HSE predicts that Na2CaPuBr8 (P2/m) has a calculated VBM–CBM gap of 1.36 eV.
HSE gives Eu2GeS4 (P21, no. 4) a calculated minimum direct band gap of 2.03 eV.
r²SCAN predicts that La2Ge (P-62m) has a bulk modulus B0 of 48 GPa.
r2SCAN+rVV10 gives C12H12Cl2GaN (P21, no. 4) an EFG Vzz (N) of -6.74 ×10²¹ V/m², a N-site field-gradient asymmetry parameter of 0.05, an absolute value of eQV_zz/h at the nitrogen nucleus of 3.33 MHz, a highest-frequency N NQR line of 2.54 MHz, an EFG Vzz (Ga) of -13.5 ×10²¹ V/m² and a Ga-site field-gradient asymmetry parameter of 0.37.
r2SCAN + spin-orbit coupling gives Ru2SeS3 (P21, no. 4) a valence-band spin splitting of 14 meV, a valence-band spin-splitting strength αv of 0.22 eV Å and a spin-orbit-induced spin splitting in the conduction band of 0.00 meV.
r²SCAN predicts that Y6As5S (C2/m) has an atomic volume of 24.1 Å³/atom.
r2SCAN+rVV10 predicts that YAgS2 (R-3m, no. 166) has an effective mass of conduction electrons within the a–b plane of 0.61 m_e and a c-axis electron effective mass of 0.56 m_e.
r²SCAN gives Zr5Ru (C2/m, no. 12) a (ρλ)_max (worst transport axis) of 16.3 ×10⁻¹⁶ Ω m².
r²SCAN predicts that HfTi5C6 (C2/m, no. 12) has a density of states at the Fermi level of 0.13 per eV per atom.
r2SCAN+rVV10 predicts that Sr2GaSnN (P21/m, no. 11) has an EFG Vzz (N) of -2.08 ×10²¹ V/m², a N-site field-gradient asymmetry parameter of 0.66, an absolute value of eQV_zz/h at the nitrogen nucleus of 1.03 MHz and a highest-frequency N NQR line of 0.939 MHz.
r²SCAN gives Y4Rh3Pd (P4/mmm, no. 123) a real part of the dielectric constant at a wavelength of 633 nm of -5.2 and an imaginary part of the dielectric function at 633 nm of 9.3.
r2SCAN+rVV10 predicts that C14H18I2N2P2 (P21, no. 4) has an average net Bader charge per C atom of -0.02 e, an average net Bader charge per H atom of 0.06 e, an average net Bader charge per P atom of 1.58 e, an average net Bader charge per N atom of -1.60 e and an average net Bader charge per I atom of -0.34 e.